1. tetragonal Ba₂LaCu₃O₆ (space group P4/mmm), potassium incorporated on the barium sublattice, substitution level 1/4: PBEsol (remark: doubtful) density of states within about 0.4 eV of the Fermi energy 0.373 states/eV per atom
2. orthorhombic CaMgSi (space group Pnma), (001) surface, thickness t = 8.2 Å: PET-OMat-S (machine-learned potential) surface energy per unit area 0.80 J m-2
3. rock-salt TiC (space group Fm-3m), (110) surface, 9.2 Å film: PBE average nearest-neighbor distance ⟨d_NN⟩ 2.085 Å, distance between the top and bottom atomic planes of the slab 7.598 Å, shortest nearest-neighbor distance 2.026 Å
4. orthorhombic ordered TiGe₀.₅Si₁.₅ (space group C222), aluminum incorporated on the silicon sublattice (next to 3 Ge, 6 Si and 5 Ti), substitution level 1/12: PBEsol density of states within about 0.4 eV of the Fermi energy 0.399 states/eV per atom
5. tetragonal ordered Mg₀.₅Cd₀.₅O (space group P4/mmm): PBEsol (remark: doubtful) energy relative to the composition-weighted average of CdO and MgO in their Fm3̄m forms 137.7 meV per atom
6. NiTiO3 (space group R3c): optB88-vdW (remark: not the ground state) theoretical E_gap 0.76 eV
7. tetragonal Cs₂TiBrICl₄ (space group I4mm): HSE06+D3(BJ)-ATM theoretical E_gap 2.23 eV
8. monoclinic AlGa₂B₃N₆ (space group Cm), (010) surface, thickness t = 4.3 Å: SCAN (remark: doubtful: it includes the strain energy of another functional's geometry) surface energy per unit area 1.51 J m-2
9. GaAl5As6 (space group Pmm2), P substituting for As (site 2 of 4), 1 in 12: PBEsol a 4.003 Å, length of lattice vector b 12.02 Å, lattice parameter c 5.654 Å, average distance from the dopant site to its 4 nearest neighbors 2.387 Å, lattice volume change on a per-atom basis -0.976 %
10. HfO2 (space group Pca21), (100) surface, 5.3 Å film: PW91 CBM depth below vacuum 3.12 eV; vs experimental value: HfO2 (phase not stated): electron affinity = 2.7 eV
11. cubic B₄P₃N (space group P4̄3m): PET-MAD-S 1.6 (machine-learned potential) V/N 10.2 Å³ per atom
12. tetragonal TaRe₂ (space group I4/mmm), hafnium incorporated on the rhenium sublattice, substitution level 1/18: PBEsol (remark: doubtful) substitution energy E_sub -0.96 eV
13. monoclinic AlTaO₄ (space group P2/c), (001) surface, thickness t = 4.9 Å: PBEsol average nearest-neighbor distance ⟨d_NN⟩ 1.833 Å, distance between the top and bottom atomic planes of the slab 4.047 Å, shortest nearest-neighbor distance 1.814 Å
14. RbO3Br (space group R3m), (11-20) surface, 12.3 Å film: r2SCAN surface energy per unit area 0.22 J m-2
15. rhombohedral YSc₅In₂N₈ (space group R3m), neutral scandium antisite on the indium site (site 2 of 2), relative to the pure elements, supercell of 48 atoms: PET-OMat-S+D3(BJ) (machine-learned potential) formation energy E_f -4.52 eV
16. MgZnSSe (space group P3m1), (11-20) surface, 8.1 Å film: MACE-MPA-0+D3(BJ) (machine-learned potential) surface energy per unit area 0.53 J m-2